Computed values

| Formula | Symmetry | Functional | Mean interatomic distance between strontium and its 17 nearest neighbouring atoms [Å] |
|---|---|---|---|
| ordered Ba₀.₅Sr₀.₅MnSnSb | Amm2 | DFT-r2SCAN | 3.850 |